## clean GaN(000-1)-(2×2) surface with Ga adatoms, neutral Be atom on Ga's site, 1.05 nm² cell
r²SCAN+rVV10 results
remark: the polar slab has an unscreened field
mean length of the Be atom's bonds to the host (in an adatom's place): 1.74 Å
mean length of the Be atom's bonds to the host (in the second atomic layer): 1.78 Å
mean length of the Be atom's bonds to the host (in the fourth atomic layer): 1.81 Å
mean length of the Be atom's bonds to the host (in the sixth atomic layer): 1.82 Å